Q: What does BLYP give for L12 LuGa3?
A: The density of states within about 0.2 eV of the Fermi level is 0.373 states/eV per atom and the mean Fermi velocity is 7.984 10⁵ m/s.

Task: estimate the PBEsol result for BaPt2 (Fd-3m).
Answer: density of states within about 0.2 eV of the Fermi level 0.545 states/eV per atom, shear modulus (Hill average) 49.39 GPa, Young's modulus (Hill average) 130.9 GPa, elastic constant C11 181.0 GPa, elastic constant C12 96.93 GPa and elastic constant C44 55.01 GPa

Q: What does PBE give for Ag2 Au5 (R-3m) ((0001) in-plane biaxial strain of -1.5%)?
A: The density of states within about 0.2 eV of the Fermi level is 0.277 states/eV per atom, the energy relative to the unstrained cell is 5.561 meV/atom and the mean in-plane stress, positive in tension is -3.478 GPa.

Q: What does r2SCAN give for fcc elemental silver?
A: The density of states within about 0.2 eV of the Fermi level is 0.257 states/eV per atom, the mean Fermi velocity is 14.73 10⁵ m/s, the shear modulus (Hill average) is 30.47 GPa, the Young's modulus (Hill average) is 83.23 GPa, the Poisson's ratio (Hill average) is 0.366 and the longitudinal speed of sound in a polycrystal is 3.728 km/s.
Experimentally, it has a shear modulus of 28 GPa (single crystal), a Young's modulus of 83 GPa (polycrystal, annealed, commercial purity), a Poisson's ratio of 0.354 (isotropic-solid value) and a longitudinal speed of sound of 3600 m/s (typical value).

Q: What does PBE give for Pb2 Ti1 Zr1 (Pmma) (under uniaxial strain of +3% in the [100] direction, other dimensions fixed)?
A: The density of states within about 0.2 eV of the Fermi level is 0.556 states/eV per atom.

Q: What does r2SCAN+D3(BJ) give for Ag1 Al1 O1 Se1 (Pmm2)?
A: The density of states within about 0.2 eV of the Fermi level is 0.123 states/eV per atom.

Q: What does PBEsol give for Ga1 Ge2 Sb1 Te5 (P3m1) (at p = 3 GPa)?
A: The density of states within about 0.2 eV of the Fermi level is 0.281 states/eV per atom.

Task: estimate the LDA result for I2 P2 Si1 Ti1 (Pm) (at p = 0.5 GPa).
Answer: density of states within about 0.2 eV of the Fermi level 0.311 states/eV per atom

Task: estimate the SCAN result for rock-salt SnSb (Fm-3m) (+3% biaxial strain in the (001) plane).
Answer: density of states within about 0.2 eV of the Fermi level 0.501 states/eV per atom, mean Fermi velocity 12.87 10⁵ m/s, energy relative to the unstrained cell 22.77 meV/atom and mean in-plane stress, positive in tension 3.853 GPa

Task: estimate the PBEsol result for rock-salt lanthanum antimonide (Fm-3m) ((001) in-plane biaxial strain of -2%).
Answer: density of states within about 0.2 eV of the Fermi level 0.162 states/eV per atom, mean Fermi velocity 5.146 10⁵ m/s, energy relative to the unstrained cell 14.71 meV/atom and mean in-plane stress, positive in tension -3.544 GPa

Task: estimate the PBEsol result for O6 Ru1 Sr2 Zr1 (I4/m) (under uniaxial strain of +2.4% in the [001] direction, other dimensions fixed).
Answer: density of states within about 0.2 eV of the Fermi level 0.268 states/eV per atom, spin polarisation near the Fermi level -95.85 %, largest spin moment on one atom 1.066 μB, energy relative to the unstrained cell 7.821 meV/atom and uniaxial stress, positive in tension 7.887 GPa

Task: estimate the PBEsol result for L12 Pd3Fe.
Answer: density of states within about 0.2 eV of the Fermi level 0.856 states/eV per atom, mean Fermi velocity 3.036 10⁵ m/s, spin polarisation near the Fermi level -44.11 % and largest spin moment on one atom 3.234 μB
Experimentally, it has an ordered moment of 3 μB (Cu3Au (L1_2) type, ordered, for Fe, extrapolated to 0 K, neutron diffraction and magnetization).

Q: What does PBEsol give for Co3 Fe1 (C2/m)?
A: The density of states within about 0.2 eV of the Fermi level is 0.949 states/eV per atom, the mean Fermi velocity is 3.003 10⁵ m/s, the spin polarisation near the Fermi level is -54.84 % and the largest spin moment on one atom is 2.440 μB.

Q: What does PBEsol give for Co1 O4 Pt2 Zn1 (P2/m) (-3% biaxial strain in (100), no Poisson relaxation)?
A: The density of states within about 0.2 eV of the Fermi level is 0.558 states/eV per atom, the energy relative to the unstrained cell is 39.66 meV/atom and the mean in-plane stress, positive in tension is -21.41 GPa.

Task: estimate the r2SCAN result for Hf1 N2 Ti1 (P-6m2) (using the HfZrN2 cell parameters).
Answer: density of states within about 0.2 eV of the Fermi level 0.317 states/eV per atom

Q: What does PBE give for NbO2 (P42/mnm) (on the lattice of VO2)?
A: The density of states within about 0.2 eV of the Fermi level is 0.485 states/eV per atom.